DFT results

* monoclinic HfO2 (space group P21/c), interstitial H next to interstitial O, net spin 1 μB at charge +2 and 0 μB at charge +1, in a metastable form at charge +2: HISS (remark: the pair isn't bound at some charges; one charge is only metastable; such values missed their lab check) E(q = +2, Req of q = +1) − E(q = +2, Req of q = +2) 1.00 eV, HR factor, q = +2, starting at the q = +1 geometry 31, effective phonon energy ħΩ in charge state +2, along the +2/+1 configuration coordinate 27 meV, effective phonon energy ħΩ in charge state +1, along the +2/+1 configuration coordinate 29 meV